* substitutional Al on the Nb site in amorphous NbN, averaged over the different sites: PBEsol on r²SCAN geometries (remark: not checked against measurements; a learned potential made the glass; sites were chosen for an easy hop of the host's atom) vacancy binding energy, Eb, with a neighbouring Nb vacancy (positive if attractive) -0.02 eV, energy barrier for hopping into an adjacent Nb vacancy 0.68 eV, difference in vacancy-mediated diffusion activation energy from Nb self-diffusion, taken as barrier difference less vacancy binding energy -0.97 eV
* substitutional Al on the Nb site in amorphous Ni60Nb40, averaged over the different sites: RPBE on r²SCAN geometries (remark: not checked against measurements; a learned potential made the glass; only 2 sites gave a value; sites were chosen for an easy hop of the host's atom) vacancy binding energy, Eb, with a neighbouring Nb vacancy (positive if attractive) -0.05 eV, energy barrier for hopping into an adjacent Nb vacancy 0.46 eV
* substitutional Rh on the Nb site in amorphous NbN, averaged over the different sites: r2SCAN (remark: not checked against measurements; a learned potential made the glass; sites were chosen for an easy hop of the host's atom) vacancy binding energy, Eb, with a neighbouring Nb vacancy (positive if attractive) -0.16 eV